compound	symmetry	case	method	remark	result	measured
Na2ZnPH	P2_1/m, #11	-	LDA	doubtful: it includes the strain energy of another functional's geometry	formation energy -0.4 eV per atom	-
ordered SnS1.5Se0.25Te0.25	P3m1, #156	neutral vacancy on the S sublattice (site 5 of 6), 36 atoms per supercell	r²SCAN+D3(BJ)	-	mean outward shift of the defect site's first shell of neighbours 0.091 Å; largest shift of a host atom 0.624 Å	-
Fe2Pt5Ni3	P4/mmm, #123	(101) slab, slab thickness = 10.6 Å	r²SCAN	-	density of states within about 0.2 eV of the Fermi level 0.715 states/eV per atom; spin polarisation near the Fermi level -50.11 %; largest spin moment on one atom 3.412 μB	-
ZnSeO3 (zinc selenite)	Pnma, #62	P replacing O (1-fold site), 4.17% P doping	r²SCAN	-	net spin moment of the cell 1 μB; largest spin moment on one atom 0.418 μB	-
IrCo2NiGa4	R-3m, #166	(11-20) slab, slab thickness = 4.1 Å	PBEsol	-	density of states within about 0.2 eV of the Fermi level 1.016 states/eV per atom; largest spin moment on one atom 0.541 μB	-
SnS2 (tin(IV) sulfide)	I-42d, #122	-	MS0	-	formation energy -0.4 eV per atom	SnS2 (P-3m1): formation enthalpy = -154 kJ/mol (298 K)
Zr4CoAg	P4/mcc	-	PBEsol	-	volume 19 Å³ per atom	-
wolframite-type gallium tantalate	-	Sr replacing Ta, substitution level 1/4	r²SCAN	-	mean distance from the doped site to its 6 nearest neighbours 2.561 Å; change in volume per atom 3.798 %	-